First-principles data

LAK on r²SCAN geometries predicts that a Ga atom (bonded to 4 O at 1.80 to 1.91 Å) (the higher in coupling of 2 such) in a-InGaZnO4 obtained at a quenching rate of 270 K ps⁻¹ (defect-free, quenched sample 7) (remark: such values missed their lab check; a learned potential made the glass) has a ⁷¹Ga quadrupole coupling constant (C_Q) of 24.1 MHz.

PBEsol ΔSCF on r²SCAN geometries predicts that aluminum-site zinc paired with a vacant nitrogen site in wurtzite aluminum nitride [P63mc] (charge 0, atom: N with 3 Al at 1.85 to 1.86 Å and 1 Zn at 2.02 Å, 2.0 Å from the defect) (remark: such values missed their lab check) has a N 1s core-level shift relative to the perfect crystal of -0.47 eV.